{"compound": "CuAg2SbS4", "space_group": "I-4, No. 82", "method": "HSE", "calculated electronic band gap [eV]": 1.10}
{"compound": "Tl2AgNbS4", "space_group": "Fddd", "method": "HSE06 with spin-orbit coupling", "calculated electronic band gap [eV]": 2.50}
{"compound": "olivine-type GdNaGeO4", "method": "PBE0", "calculated electronic band gap [eV]": 6.15}
{"compound": "LuFeCo2", "space_group": "R-3m", "method": "r²SCAN", "calculated electronic band gap [eV]": 0.00}
{"compound": "Al2SeS2", "space_group": "Cc, No. 9", "method": "HSE", "calculated electronic band gap [eV]": 3.18}
{"compound": "Ca4Zr4Ge7O24(CO4)", "space_group": "P1", "method": "r²SCAN", "calculated electronic band gap [eV]": 4.55}
{"compound": "W18MnZn17N36", "space_group": "P-3m1, No. 164", "method": "HSE", "calculated electronic band gap [eV]": 0.95}
{"compound": "HgNa2SiTe4", "space_group": "I-4, No. 82", "method": "HSE", "calculated electronic band gap [eV]": 2.14}